Calculated properties

r²SCAN+U+rVV10 gives K2Cu7Sn2O12 (C2/m) an E_f of -1.17 eV per atom.
r²SCAN gives Ce6MgN8 (Fm-3m) an E_f of -1.30 eV per atom.
r²SCAN gives Cd2As2Te (P2221) an E_f of -0.23 eV per atom.
In the lab, AlSb (sphalerite, F-43m) shows a formation enthalpy of -12.44 kcal/mol (298 K, extrapolated from 800 K with constant ΔCp, solid-electrolyte emf). r²SCAN predicts that AlSb (aluminum antimonide) (P4_2/mnm, #136) has an E_f of -0.19 eV per atom.
r²SCAN+rVV10 predicts that LaIrO3 (Pnma, #62) has an E_f of -2.30 eV per atom.
r²SCAN predicts that CaV3Sb4 (Fmmm, #69) has an E_f of -0.42 eV per atom.
r²SCAN gives CoNi3Si6P2 (R-3m, #166) an E_f of -0.27 eV per atom.
r²SCAN predicts that V4Mn2CoSi (R-3m, #166) has an E_f of -0.20 eV per atom.
r²SCAN gives BaIr2Zn2 (I4/mmm, #139) an E_f of -0.26 eV per atom.
r²SCAN+rVV10 predicts that Ca8LaPt6 (R-3) has an E_f of -0.86 eV per atom.
r²SCAN gives Ti2Si (I4/mcm, #140) an E_f of -0.71 eV per atom.
r²SCAN+rVV10 gives GaAl4As5 (I-4, #82) an E_f of -0.57 eV per atom.